First-principles data

rev-vdW-DF2 predicts that CH3C(CH)CH2 adsorbed on the Al-terminated RuAl(100) surface (remark: this method missed its lab check) has a formation energy w.r.t. CH4(g) + H2(g) of 3.34 eV.